crystal, symmetry, case, method, remark, result
hydroxylated (101) face of α-cristobalite SiO2 with 4.9 OH nm⁻² present as single silanols, -, "band of the torsion of OH bonded to Si (mixed with the bend of OH bonded to Si; the higher in wavenumber of 2 such; one mode per cell) at the reacting site after the step Hf-O-H* + SiH(NMe2)3 → Hf-O-SiH(NMe2)2* + HNMe2 (earlier: HfCl4 binds at O-H and loses Cl as HCl, then H2O replaces the grafted group's Cl with OH, releasing HCl (three times)), 1.6 nm² cell", rev-vdW-DF2, such values missed their lab check in r2SCAN+rVV10; the product may have lower forms, wave number (harmonic) 904 cm^-1
bare Mo(110) surface, -, "band of the Mo-O stretch of O bonded to C and three Mo (mixed with the skeletal bend at Mo bonded to 10 Mo and O; the lower in wavenumber of 2 such; one mode per cell) at the reacting site before the step OMe* → O* + CH3* (earlier: OMe is adsorbed alone), 1.1 nm² cell", PBEsol, such values missed their lab check in r2SCAN+rVV10, wave number (harmonic) 319 cm^-1
rock salt magnesium oxide, -, "B_Mg–B_Mg complex, charge +2, Ci symmetry, local vibrational mode: the 4th highest of 8, shared by the defect's B and B", r2SCAN, "its lab check passed, but had no case like this", wave number within the harmonic approximation 1109 cm^-1; ω_harm (¹¹B → ¹⁰B at both defect B atoms) 1149 cm^-1
cubic yttrium oxide, "Ia-3, no. 206", "Al_Y–V_O complex, charge +2, C1 symmetry, local vibrational mode: the highest of 3", HSE06 at r2SCAN's lattice, "its lab check passed, but had no case like this; the structure may be metastable in r2SCAN", wave number within the harmonic approximation 669 cm^-1